Calculated properties

## VRuNiGa (100) surface (No. 119), d_slab = 7.6 Å
MACE-MPA-0 (machine-learned potential) results
surface energy: 2.0 J m⁻²

## Ti3Nb2C4 (001) surface (No. 12), d_slab = 6.5 Å
PET-OMat-S (machine-learned potential) results
surface energy: 2.0 J m⁻²

## Cd4ZnS4Se (010) surface (No. 44), d_slab = 4.1 Å
vdW-DF-C09 results
remark: doubtful: it includes the strain energy of another functional's geometry
surface energy: 0.5 J m⁻²

## SrGaN (100) surface (No. 129), d_slab = 7.5 Å
mBEEF results
remark: doubtful: it includes the strain energy of another functional's geometry
surface energy: 0.9 J m⁻²

## AuZn2Ga (110) surface (No. 123), d_slab = 4.9 Å
r2SCAN results
surface energy: 0.5 J m⁻²

## BaYPt2 (110) surface (No. 123), d_slab = 7.5 Å
MS-PBEl results
remark: doubtful: it includes the strain energy of another functional's geometry
surface energy: 0.7 J m⁻²

## SrAgIn2Sn (100) surface (No. 107), d_slab = 9.2 Å
BEEF-vdW results
remark: doubtful: it includes the strain energy of another functional's geometry
surface energy: 0.5 J m⁻²

## Au2AgIn (100) surface (No. 119), d_slab = 4.1 Å
r²SCAN+SOC results
remark: doubtful: it includes the strain energy of another functional's geometry
surface energy: 0.8 J m⁻²

## WMo (Amm2), (010) surface, 6.7 Å film
PET-OMat-S (machine-learned potential) results
surface energy: 3.0 J m⁻²

## NbMo2 (110) surface (No. 139), d_slab = 11.2 Å
PBEsol results
surface energy: 3.0 J m⁻²

## YAlO3 (Pnma), (001) surface, 10.3 Å film
HSE06 results
surface energy: 1.7 J m⁻²

## ordered W0.75Mo0.25C (11-20) surface (No. 187), d_slab = 5.8 Å
rev-vdW-DF2 results
remark: doubtful: it includes the strain energy of another functional's geometry
surface energy: 4.1 J m⁻²